Task: estimate the r²SCAN result for diffusion of O along the (10-11)[1-210] symmetric tilt GB in hcp Ti (remark: this method missed its lab check).
Answer: migration barrier of the interstitial O (along [1-210]) 1.99 eV and migration barrier of the interstitial O (along [10-1-2]) 2.11 eV

Task: estimate the GGA-PBEsol result for O diffusion along the Σ17 (530)[001] symmetric tilt grain boundary in bcc Mo (remark: the same calculation in r2SCAN missed its lab check).
Answer: migration barrier of the interstitial O (along [001]) 1.13 eV and migration barrier of the interstitial O (along [3-50]) 1.31 eV